Simulation summary

Calculations on Ca₂NdNbO₆ [P2₁] with HSE06, on r2SCAN's cells (remark: 4f levels left out) yield a dE_g/d(ln V) (HSE06) of -1.91 eV and a rate of change of the HSE06 band gap with pressure of 13.8 meV per GPa.